gallium arsenide (GaAs), gold substitutional on gallium, charge +1, spin 3/2, about C3v symmetry, nucleus: As with 3 Ga at 2.45 to 2.46 Å and 1 Au at 2.52 Å, 2.52 Å from the atom with the most spin, mean of 3 alike; hybrid DFT (HSE06) (remark: the ground state is unsure; the isotropic part lacks core polarization; in a test radical the isotropic part was over 25% off the all-electron value); ⁷⁵As principal hyperfine coupling constant of smallest magnitude: -7.98 MHz; ⁷⁵As A-tensor principal value (second largest in magnitude): -10.3 MHz; principal HFCC A(⁷⁵As), greatest in magnitude: 75.1 MHz